DFT results

When substitutional Te on the S site (next to 2 Cu and 2 Ge) in orthorhombic copper germanium sulfide (space group Imm2) (substitution level 1/15) is calculated with hybrid DFT (HSE06) (remark: doubtful: it includes the strain energy of another functional's geometry), the energy of substitution is 0.6 eV.